First-principles data

Task: estimate the HSE06 ΔSCF on r2SCAN geometries result for an oxygen–zinc divacancy (V<sub>O</sub>–V<sub>Zn</sub>) in InGaZnO<sub>4</sub> (indium gallium zinc oxide) (No. 10) (Ga and Zn ordered in rows, charge 0, on the O site with 2 Ga at 1.88 to 2.15 Å and 2 Zn at 1.97 Å, atom: Zn with 4 O at 1.92 to 2.13 Å, 2.2 Å from the defect) (remark: such values missed their lab check, which had only other elements).
Answer: change in zinc 2p binding energy from its perfect-crystal value 0.97 eV